DFT results

1. HfNTa (space group P4/nmm): r²SCAN Re(ε) at 633 nm -5.4, ε″(633 nm) 15